strontium scandium sulfide SrScS2 (space group P4/mmm)
functional: RPA@r²SCAN
energy relative to the R-3m order: 138.5 meV/atom

silver tin antimonide AgSn2Sb (space group Imma)
functional: MS0
remark: doubtful: it includes the strain energy of another functional's geometry
energy relative to the R-3m order: 28.65 meV/atom

Hf3ZrS8 (space group C2/m)
functional: r²SCAN+D3(BJ)
energy relative to the R-3m order: 0.002 meV/atom

lead tin cadmium telluride Pb2SnCdTe4 (space group R3m), R3m chemical order, 10% hetero-pairs
functional: DFT-PBEsol
energy relative to the R-3m order: -0.162 meV/atom

lanthanum thallium sulfide LaTlS2 (space group R-3m), P2/m chemical order, 50% hetero-pairs
functional: DFT-r2SCAN
energy relative to the R-3m order: 0.000 meV/atom

AgYPo2 (space group P4/mmm)
functional: PET-MAD-S 1.6 (machine-learned potential)
energy relative to the R-3m order: 62.58 meV/atom